First-principles data

Compound, Theory, Nearest surface Rh distance from adsorbate C [angstrom], Longest intra-adsorbate C-C bond length [angstrom]
cyclic adsorbate cyclo[CCCH2CHCHCHCH2CH] on a Rh(111) slab, rev-vdW-DF2, 2.02, 1.54